Task: estimate the LDA result for Cl incorporated on the N sublattice (Cl(N)) (next to 4 Hf and 2 Zr) in ordered Hf₀.₅Zr₀.₅N in Pmma, No. 51 (1 out of 16) (remark: doubtful: it includes the strain energy of another functional's geometry).
Answer: substitution energy E_sub 4.26 eV

Task: estimate the r²SCAN result for Hg substituting for Al (site 1 of 2) in Li9Al4 in P-1 (1 in 8) (remark: doubtful: it includes the strain energy of another functional's geometry).
Answer: substitution energy E_sub -0.38 eV

Q: What does GGA-PBE give for Mg incorporated on the In sublattice (Mg(In)) in ordered In₀.₅Al₀.₅Sb in R3m, No. 160 (1 out of 7) (remark: doubtful)?
A: The substitution energy E_sub is 0.01 eV.

Task: estimate the MACE-MPA-0 (machine-learned potential) result for Ge incorporated on the Si sublattice (Ge(Si)) (site 1 of 2) in AuPt₃La₂Si₄ in C2, No. 5 (1 out of 12).
Answer: substitution energy E_sub 0.30 eV

Q: What does MACE-MPA-0+D3(BJ) (machine-learned potential) give for Bi substituting for Se in 1T-HfSe2 in P-3m1 (1 in 18)?
A: The substitution energy E_sub is 2.28 eV.

Q: What does LDA give for Pb incorporated on the In sublattice (Pb(In)) in chalcopyrite InCuSe₂ in I4̄2d, No. 122 (1 out of 8) (remark: doubtful: it includes the strain energy of another functional's geometry)?
A: The substitution energy E_sub is 1.11 eV.

Task: estimate the GGA-PBE result for Bi incorporated on the Hf sublattice (Bi(Hf)) (4-fold site) in Hf₃N₄ in I4₁/amd, No. 141 (1 out of 12) (remark: doubtful: it includes the strain energy of another functional's geometry).
Answer: substitution energy E_sub 6.01 eV

Task: estimate the GGA-PBEsol result for Si incorporated on the Ge sublattice (Si(Ge)) in Al₂YGe₂ in P3̄m1, No. 164 (1 out of 12).
Answer: substitution energy E_sub 0.11 eV